DFT results

| Compound | Symmetry | Case | Functional | Remark | Formation energy [eV] |
|---|---|---|---|---|---|
| Ag4SnSe5 | I4/m, #87 | neutral Ag_Sn, 40-atom supercell, referenced to the pure elements | LDA | doubtful: it includes the strain energy of another functional's geometry | 1.20 |